DFT-r2SCAN gives the orthorhombic Pb₂SnS₃ (100) surface [Immm] (4.1 Å film) a surface formation energy of 0.2 J m⁻².
DFT-PBEsol predicts that the cubic TiFe₂Al (110) surface [Fm-3m] (6.1 Å film) has a surface formation energy of 2.7 J m⁻².
HISS predicts that the trigonal SrFeO₆I (11-20) surface [P312] (10.4 Å film) (remark: not the ground state; doubtful: it includes the strain energy of another functional's geometry) has a surface formation energy of 1.7 J m⁻².
DFT-HSE06 gives the (010) surface of InGaS2Se [Cm] (7.6 Å film) a surface formation energy of 0.2 J m⁻².
DFT (LDA) gives the (100) surface of SrTiIr [P4/nmm] (6.4 Å film) (remark: doubtful: it includes the strain energy of another functional's geometry) a surface formation energy of 1.5 J m⁻².
DFT-r2SCAN predicts that the tetragonal VW₂Si₆ (110) surface [I4/mmm] (9.0 Å film) has a surface formation energy of 2.4 J m⁻².
DFT-r2SCAN predicts that the cubic Mn₃Rh (111) surface [Pm-3m] (6.2 Å film) (remark: doubtful: it includes the strain energy of another functional's geometry) has a surface formation energy of 1.4 J m⁻².
DFT-r2SCAN predicts that the monoclinic Ca₃Pd₂Au₇ (100) surface [C2/m] (4.5 Å film) has a surface formation energy of 0.9 J m⁻².
MEAM (force field) predicts that the L12 PtNi₃ (111) surface (6.2 Å film) has a surface formation energy of 1.6 J m⁻².
HISS gives the orthorhombic MnPt₂Zn₈ (001) surface [Immm] (10.5 Å film) (remark: not the ground state; doubtful: it includes the strain energy of another functional's geometry) a surface formation energy of 1.5 J m⁻².
DFT-r2SCAN gives the tetragonal Hg₂SiTe₄ (101) surface [I-42m] (11.1 Å film) a surface formation energy of 0.2 J m⁻².
DFT-HSE06 gives the rhombohedral yttrium orthoscandate (10-11) surface [R-3] (9.1 Å film) a surface formation energy of 1.7 J m⁻².
DFT-r2SCAN gives the tetragonal CrZn₄ (110) surface [I4/m] (4.2 Å film) a surface formation energy of 1.1 J m⁻².
DFT-PBEsol predicts that the rhombohedral BaZn₂Al (11-20) surface [R-3m] (8.8 Å film) has a surface formation energy of 0.7 J m⁻².
optPBE-vdW gives the hexagonal LaPdIn (10-10) surface [P-62m] (19.7 Å film) (remark: doubtful: it includes the strain energy of another functional's geometry) a surface formation energy of 1.1 J m⁻².
optB88-vdW gives the (100) surface of Ag8Sn3 [C2/m] (9.1 Å film) (remark: doubtful: it includes the strain energy of another functional's geometry) a surface formation energy of 0.8 J m⁻².